Computed values

PBE run on (100)-oriented rutile chromium dioxide surface, 8.9 Å slab finished: average nearest-neighbor distance = 1.841 Å, extent of the slab's atomic coordinates along the surface normal = 8.508 Å, shortest nearest-neighbor distance = 1.776 Å
PBE run on (100)-oriented NiIrLaAs2 surface (No. 129), 8.7 Å slab finished: average nearest-neighbor distance = 2.524 Å, extent of the slab's atomic coordinates along the surface normal = 7.112 Å, shortest nearest-neighbor distance = 2.337 Å
rev-vdW-DF2 run on NbBiCl (P3m1), sheet, 1 layer finished: average nearest-neighbor distance = 2.707 Å, thickness excluding van der Waals radii = 4.118 Å, lattice parameter a = 3.252 Å
PBE+D3(BJ) run on ordered W0.5Mo0.5VO5 (No. 81), nanosheet, 2 layers thick finished: average nearest-neighbor distance = 1.721 Å, thickness excluding van der Waals radii = 10.72 Å, mean interlayer spacing ⟨d⟩ = 4.491 Å
LDA run on (110)-oriented indium disilicate surface (No. 12), 10.3 Å slab finished: average nearest-neighbor distance = 1.710 Å, extent of the slab's atomic coordinates along the surface normal = 9.417 Å, shortest nearest-neighbor distance = 1.612 Å
PBE run on (11-20)-oriented ordered Sc0.5Al0.5N surface (No. 156), 5.0 Å slab finished: average nearest-neighbor distance = 1.899 Å, extent of the slab's atomic coordinates along the surface normal = 3.477 Å, shortest nearest-neighbor distance = 1.821 Å
PBEsol run on (11-20)-oriented AlInCTe surface (No. 160), 5.3 Å slab finished: average nearest-neighbor distance = 2.222 Å, extent of the slab's atomic coordinates along the surface normal = 4.782 Å, shortest nearest-neighbor distance = 1.924 Å
PBEsol run on (100)-oriented ordered Mg0.2Zn0.8S surface (No. 82), 17.1 Å slab finished: average nearest-neighbor distance = 2.276 Å, extent of the slab's atomic coordinates along the surface normal = 16.87 Å, shortest nearest-neighbor distance = 2.123 Å
PBE+D3(BJ) run on γ-GaSe (R3m), sheet, 2 layers finished: average nearest-neighbor distance = 2.461 Å, thickness excluding van der Waals radii = 12.76 Å, mean interlayer spacing ⟨d⟩ = 7.949 Å
r²SCAN+D3(BJ) run on ordered W0.5Mo0.5Te2 (No. 8), nanosheet, 4 layers thick finished: average nearest-neighbor distance = 2.719 Å, thickness excluding van der Waals radii = 24.89 Å, mean interlayer spacing ⟨d⟩ = 7.099 Å
PBE run on CuInO2 (P3m1), (11-20) surface, 3.5 Å film finished: average nearest-neighbor distance = 1.961 Å, extent of the slab's atomic coordinates along the surface normal = 2.214 Å, shortest nearest-neighbor distance = 1.886 Å
PBEsol run on Si3H, nanosheet, F substitution at the outermost H sites finished: average nearest-neighbor distance = 1.987 Å, thickness excluding van der Waals radii = 10.26 Å, substituent–host NN distance in the slab = 1.627 Å
PBE run on (100)-oriented AuNa2 surface (No. 140), 11.1 Å slab finished: average nearest-neighbor distance = 2.951 Å, extent of the slab's atomic coordinates along the surface normal = 10.19 Å, shortest nearest-neighbor distance = 2.835 Å
PBE run on (010)-oriented SnHfO4 surface (No. 65), 13.8 Å slab finished: average nearest-neighbor distance = 2.038 Å, extent of the slab's atomic coordinates along the surface normal = 13.27 Å, shortest nearest-neighbor distance = 1.984 Å
PBE run on copper(II) oxide, (101) slab, roughly 10 Å in thickness, outermost O sites occupied by S finished: average nearest-neighbor distance = 1.965 Å, thickness excluding van der Waals radii = 10.19 Å, substituent–host NN distance in the slab = 2.144 Å
r²SCAN run on (001)-oriented Ta2HfSi6 surface (No. 21), 6.6 Å slab finished: average nearest-neighbor distance = 2.567 Å, extent of the slab's atomic coordinates along the surface normal = 4.545 Å, shortest nearest-neighbor distance = 2.536 Å
LDA run on (010)-oriented ordered Ga0.8Al0.2As surface (No. 8), 6.0 Å slab finished: average nearest-neighbor distance = 2.430 Å, extent of the slab's atomic coordinates along the surface normal = 4.466 Å, shortest nearest-neighbor distance = 2.415 Å
PBE run on (11-20)-oriented ZnMnOTe surface (No. 156), 3.9 Å slab finished: average nearest-neighbor distance = 2.097 Å, extent of the slab's atomic coordinates along the surface normal = 3.309 Å, shortest nearest-neighbor distance = 1.930 Å
PBEsol run on LuGaO3 (C2/m), (001) surface, 17.9 Å film finished: average nearest-neighbor distance = 1.902 Å, extent of the slab's atomic coordinates along the surface normal = 16.66 Å, shortest nearest-neighbor distance = 1.790 Å
PBEsol run on (100)-oriented ordered MgSn0.5Si0.5N2 surface (No. 82), 4.7 Å slab finished: average nearest-neighbor distance = 1.898 Å, extent of the slab's atomic coordinates along the surface normal = 2.519 Å, shortest nearest-neighbor distance = 1.748 Å
PBE run on (010)-oriented AlGa2As2Sb surface (No. 8), 8.4 Å slab finished: average nearest-neighbor distance = 2.509 Å, extent of the slab's atomic coordinates along the surface normal = 7.074 Å, shortest nearest-neighbor distance = 2.454 Å
PBEsol run on In2PSb (R3m), (11-20) surface, 6.6 Å film finished: average nearest-neighbor distance = 2.604 Å, extent of the slab's atomic coordinates along the surface normal = 5.195 Å, shortest nearest-neighbor distance = 2.512 Å
PBEsol run on (100)-oriented TiSiGe surface (No. 43), 3.7 Å slab finished: average nearest-neighbor distance = 2.486 Å, extent of the slab's atomic coordinates along the surface normal = 2.785 Å, shortest nearest-neighbor distance = 2.457 Å
PBE run on (010)-oriented ordered GeS0.5Te0.5 surface (No. 8), 4.0 Å slab finished: average nearest-neighbor distance = 2.530 Å, extent of the slab's atomic coordinates along the surface normal = 2.106 Å, shortest nearest-neighbor distance = 2.437 Å